When an In atom (bonded to 6 O; 3.44 Å from the defect) at an O vacancy (charge 0; the missing O was bonded to 3 Ga; nearest metals Ga at 1.7 Å, Ga at 1.9 Å, Ga at 2.4 Å, Ga at 2.8 Å and Zn at 3.3 Å) in amorphous InGaZnO4 (cooled at 3 K/ps) is calculated with LAK on r2SCAN geometries (remark: such values missed their lab check, which had only other elements; a learned potential made the glass), the quadrupole coupling C_Q of ¹¹⁵In is 186 MHz.